First-principles data

| Crystal | Space group | Method | Result |
|---|---|---|---|
| lead telluride PbTe$_3$ | Im-3m, no. 229 | r2SCAN+rVV10 | number of 6s electrons per lead atom in filled states 1.9; normalized first moment of the occupied Pb 6s projected density of states about E$_F$ -7.96 eV; number of 6p electrons per lead atom in filled states 1.9; number of 5s electrons per tellurium atom in filled states 1.9; normalized first moment of the occupied Te 5s projected density of states about E$_F$ -11.27 eV; number of 5p electrons per tellurium atom in filled states 4.1 |
| NiRuTeO6 | P-31c | r2SCAN+U | number of 3d electrons per nickel atom in filled states 8.2; normalized first moment of the occupied Ni 3d projected density of states about E$_F$ -4.24 eV; number of 4d electrons per ruthenium atom in filled states 5.8; normalized first moment of the occupied Ru 4d projected density of states about E$_F$ -3.94 eV; number of 5s electrons per tellurium atom in filled states 0.8; normalized first moment of the occupied Te 5s projected density of states about E$_F$ -10.66 eV |
| Ti-Co-Ga compound TiCoGa$_5$ | P4/mmm, no. 123 | r2SCAN | number of 3d electrons per titanium atom in filled states 3.0; normalized first moment of the occupied Ti 3d projected density of states about E$_F$ -2.27 eV; number of 3d electrons per cobalt atom in filled states 8.1; normalized first moment of the occupied Co 3d projected density of states about E$_F$ -2.05 eV; number of 4s electrons per gallium atom in filled states 1.0; normalized first moment of the occupied Ga 4s projected density of states about E$_F$ -7.24 eV |
| Sc$_4$AsP$_2$S | P2/m, no. 10 | r2SCAN | number of 3p electrons per phosphorus atom in filled states 4.1; normalized first moment of the occupied P 3p projected density of states about E$_F$ -3.33 eV; number of 3p electrons per sulfur atom in filled states 4.8; normalized first moment of the occupied S 3p projected density of states about E$_F$ -4.95 eV |